We ran r²SCAN+rVV10 on Ca/Ti co-doped zinc-blende Al$_{0.67}$Sc$_{0.33}$N (2.08% Ca and 2.08% Ti, as fractions of cation sites) (0 GPa, Al$_{30}$Sc$_{16}$TiCaN$_{48}$ quasirandom supercell, single configuration) and found that its effective coordination number of Ti is 4.0, its mean bond length at Ti sites is 1.930 Å, its effective coordination number of N is 3.8 and its mean bond length at N sites is 1.955 Å. We ran HSE on a nitrogen interstitial defect ($\mathrm{N_{i}}$) in ordered Mg$_{0.75}$Cd$_{0.25}$Te [P$\bar{4}$3m, cubic] (alloy with an ordered atomic arrangement) (remark: a lower state may be missing; a charge may not be stable; this method missed its lab check) and found that its max. stable charge state q is 2 e and its minimum stable charge state is -3 e. We ran PBE0-D3(BJ) on r²SCAN+rVV10 geometries on the reaction Ti-O + CH3OH → Ti-OCH3 + H-O of one molecule with one Ti-O bond in glassy TiO$_{2}$ (for one 1.93 Å Ti–O bond selected for low product energy, attacked Ti coordinated by 5 O, leaving O by 2 Ti, Ti–O–Ti angle 155°) (remark: a learned potential made the glass; the attacked bond doesn't fully break) and found that its computed transition-state band gap at Γ is 4.82 eV and its computed zone-centre energy gap of the cell at the product geometry is 4.49 eV. We ran r²SCAN on HSE06 geometries on the silicon–gallium complex ($\mathrm{Si_{Ge}}$–$\mathrm{Ga_{Ge}}$) in argutite (germanium dioxide) (charge 0, spin 1/2, about Cs symmetry, nucleus: Ge with 6 O at 1.87 to 1.92 Å, 4.27 Å from the atom with the most spin, mean of 2 alike) (remark: the isotropic part lacks core polarization) and found that its isotropic component of the germanium-73 hyperfine tensor is 2.50 MHz and its ⁷³Ge axial hyperfine parameter b (defined by A∥ = a + 2b) is -0.02 MHz. When a shorted capacitor of wurtzite AlN (0001) between RuAl(110) electrodes (8 cation planes thick, CsCl-type RuAl strained to fit the film, abrupt single-domain model, polarized from bottom to top, with one N moved from the film's outermost layer into the electrode at the bottom interface, one per 83 Å², neutral cell) is calculated with spin-polarized r²SCAN+rVV10 on geometries relaxed without spin (remark: not checked against measurements; the electrode is strained by up to 6.2%), the energy change on moving that nitrogen atom into the electrode is 2.36 eV. When an In atom (bonded to 6 O; 3.55 Å from the defect) at interstitial H (charge -1; as a hydroxyl; nearest metals Ga at 2.5 Å, In at 2.7 Å, Ga at 2.9 Å, In at 2.9 Å and Ga at 3.1 Å) in amorphous In-Ga-Zn-O (In:Ga:Zn = 2:3:1) is calculated with LAK on r²SCAN geometries (remark: such values missed their lab check, which had only other elements; a learned potential made the glass; metals trap two of the electrons, and in HSE06 such forms are almost never as stable as charge +1), the ¹¹⁵In quadrupole coupling C_Q (eQV_zz/h) is -307 MHz. We ran rev-vdW-DF2 on atomic N on the Mo/Si-terminated tetragonal MoSi2(110) surface (nitrogen in the energetically favored site, area density 1.9 nm⁻²) and found that its vertical offset of N above the highest atoms of the clean substrate is 0.82 Å, its distance from the nitrogen atom to its nearest silicon neighbor is 1.74 Å and its Bader effective charge of N is -1.92 e. We ran RPBE//r²SCAN+rVV10 on the removal of one surface atom as Ti(g) on C54-type TiSi$_{2}$(001), clean and reconstructed, after Br adsorption at 15.3 nm⁻² (cell area 1.57 nm²) (remark: not checked against measurements; a lower structure may exist; a rebuilt layer, which a real surface needn't reach; an upper bound; r2SCAN+rVV10's magnetism here may be an artefact) and found that its lowest-energy removal cost among the sites examined, any ligands taken off the surface is 6.51 eV. When a subsurface N interstitial in Ti$_{5}$Si$_{3}$(0001) (Si/Ti termination) (2.1 N atoms/nm², lowest-energy site within 2.15 Å below the surface) is calculated with rev-vdW-DF2, the largest atomic displacement in the host lattice is 0.15 Å and the host-lattice strain energy is 0.20 eV. We ran PBEsol on HSE06 geometries on the oxygen–niobium complex ($\mathrm{O_{i}}$–$\mathrm{Nb_{Hf}}$) in monoclinic hafnium oxide [P2$_{1}$/c, monoclinic] (charge -2, spin 1/2, about C1 symmetry, nucleus: Nb with 8 O at 2.03 to 2.37 Å, part of the defect and with the most spin) and found that its atomic spin population (Voronoi partitioning) is 0.705 electrons. When an O atom (bonded to 3 In at 2.07 to 2.15 Å) in amorphous In-Ga-Zn-O (In:Ga:Zn = 10:1:1) (quenched structure 6, no defects) is calculated with r²SCAN with semicore states (remark: such values missed their lab check; a learned potential made the glass), the C_Q(¹⁷O) is 2.92 MHz. We ran HSE06 on r²SCAN geometries on an O atom (bonded to 1 Ga and 2 Zn; to 2 Ga and 1 Zn without the defect; 3.07 Å from the defect) at an O vacancy (charge 0; the missing O was bonded to 2 Ga and 1 Zn; nearest metals Ga at 1.5 Å, Ga at 1.7 Å, Ga at 3.5 Å, Ga at 3.6 Å and Zn at 3.6 Å) in amorphous Ga-Zn-O with Ga:Zn = 1:1 (remark: such values missed their lab check; a learned potential made the glass; includes a lasting rearrangement of the glass) and found that its C_Q(¹⁷O) is -3.66 MHz. When gaseous NbF3 (name: niobium trifluoride) is calculated with binary-encounter-Bethe (BEB) theory on G0W0 levels//ωB97X-D3(BJ) (remark: not checked against measurements; a ground state's spin is unsure), the σ$_{max}$ (total electron-impact ionization) is 8.23 Å² and the electron energy at which the ionization cross section peaks is 102 eV. When an In atom (bonded to 6 O; 3.37 Å from the defect) at an O vacancy (charge +2; the missing O was bonded to 3 In and 1 Zn; nearest metals In at 2.0 Å, Zn at 2.4 Å, In at 2.5 Å, In at 2.6 Å and Zn at 3.2 Å) in amorphous In-Zn oxide (In:Zn = 2:1) is calculated with HSE06 on r²SCAN geometries (remark: such values missed their lab check, which had only other elements; a learned potential made the glass), the ¹¹⁵In quadrupole coupling C_Q (eQV_zz/h) is -143 MHz. We ran G0W0@ωB97X-D3(BJ)//ωB97X-D3(BJ) on gaseous InMe2(CH2Ph) (name: (benzyl)dimethylindium) and found that its ionisation energy of occupied level 1, counted from the highest, degenerate levels grouped is 7.8 eV. We ran r²SCAN+rVV10 on polar orthorhombic HfO$_{2}$ (S.G. 29, Pca21), 1.56% O site vacancies, uncompensated ((001) thin film, ε$_{biaxial}$ = 0%, Hf$_{32}$O$_{63}$ supercell, coherent switching via Pbcm with oxygen passing through the cation layers) and found that its transition-state cell volume normalized per cation site is 32.06 Å³ and its computed energy band gap (at the transition state) is 2.53 eV.